Calculated properties

We ran hybrid DFT (HSE06) on the Ca-Pb-Ag-Bi compound Ca3PbAg4Bi4 (Cm) (remark: doubtful: it includes the strain energy of another functional's geometry) and found that its ΔH_mix relative to CaAgBi (P63mc) and PbAgBi (P63mc) is 9.891 meV atom⁻¹.